Calculated properties

Cu2AuIn (P4/mmm) was studied in HISS, where its bulk modulus equals 118 GPa.
CaN$_2$Cl$_2$ (C2/m) was studied in rVV10, where its bulk modulus equals 11 GPa.
Within PBEsol, MoNi3 (Pm-3n) is found to have a bulk modulus of 251 GPa.
SrPdZnAl2 (I4mm) was studied in HSE06, where its bulk modulus equals 64 GPa.
Within rVV10, TaMo$_3$S$_4$Se$_4$ (P3m1) is found to have a bulk modulus of 53 GPa.
NiAuIn (F-43m) was studied in PET-OMat-S (machine-learned potential), where its bulk modulus equals 100 GPa.
Within PBEsol, Sr$_4$Pd$_3$PtAs$_4$ (C2) is found to have a bulk modulus of 79 GPa.
Within rev-vdW-DF2, Sn$_2$PtS$_6$ (P-3m1) is found to have a bulk modulus of 42 GPa.
Within PET-OMAD-S (machine-learned potential), TiAgAl2 (P4/mmm) is found to have a bulk modulus of 106 GPa.
Within SevenNet-l3i5 (machine-learned potential), SrCdOTe (P63mc) is found to have a bulk modulus of 42 GPa.
Within PBEsol, Li$_2$RbPSe$_3$S (Cm) is found to have a bulk modulus of 26 GPa.
Within PBEsol, AgCu (I4$_1$/amd) is found to have a bulk modulus of 138 GPa.
Within LDA, Au$_3$VTe$_4$ (P-43m) is found to have a bulk modulus of 31 GPa.
Sn13C (I-4m2) was studied in PBEsol, where its bulk modulus equals 47 GPa.
Within vdW-DF-cx, CaCu$_2$In (P4/mmm) is found to have a bulk modulus of 65 GPa.
Within HSE06, SrMgRh$_2$N$_2$ (P4/mmm) is found to have a bulk modulus of 109 GPa.